We ran SevenNet-l3i5 (machine-learned potential) on Cs2TaOBrF4 in I4mm and found that its E_f is -2.8 eV atom⁻¹.
We ran r²SCAN+D3(BJ) on CdI2-type vanadium diiodide in P-3m1 (-3% uniaxial deformation along [1-100]) and found that its net spin moment is 1.0 μB/atom.
When ZnAl2SeTe3 in P1 (-2.25% uniaxial deformation along [001]) is calculated with PET-MAD-S 1.6+D3(BJ) (machine-learned potential), the cell volume per atom is 28 A^3/atom.
We ran PET-MAD-S 1.6 (machine-learned potential) on Ga2AlN2P in Imm2 ((001) in-plane biaxial strain of +1.6%) and found that its strain energy Es is 4.178 meV per atom and its average in-plane stress (σxx + σyy)/2 (tensile > 0) is 2.931 GPa.
We ran LC-ωPBE on K2NaLiSe2 in P-4m2 and found that its computed band gap is 8.2 eV.
When Ba2ZrGeO6 in P4/mmm (at the lattice parameters of Ba2ZrSnO6) is calculated with GW (G0W0 from PBEsol), the computed Eg (direct) is 3.049 eV.
When CaMg2CdO4 in Cmmm is calculated with r²SCAN+D3(BJ)-ATM, the static dielectric constant κ is 32.
When MgLa2SiO6 in I4/m ((001) in-plane biaxial strain of +2.4%) is calculated with r2SCAN meta-GGA, the static dielectric constant κ is 31.
We ran DFT (PBEsol) on LaCoAs in I4_1md (remark: without LO-TO splitting) and found that its maximum zone-center phonon frequency (no LO-TO splitting) is 263 cm⁻¹.
When ordered AlP0.75As0.25 in R3m ((0001) in-plane biaxial strain of -1%) is calculated with OFR2, the cell volume per atom is 21 A^3/atom.
When ordered Cd0.5Hg0.5S in I-42d ((100) in-plane biaxial strain of +0.5%) is calculated with HSE06 hybrid DFT, the computed Eg (direct) is 1.188 eV, the strain energy Es is 0.198 meV per atom and the average in-plane stress (σxx + σyy)/2 (tensile > 0) is 0.246 GPa.
We ran WC on Ti2NbV2Fe in C2/m (remark: doubtful: it includes the strain energy of another functional's geometry) and found that its alloy formation enthalpy from the R-3m parent compounds Ti2V3Fe and Ti2Nb3Fe is 24.57 meV per atom.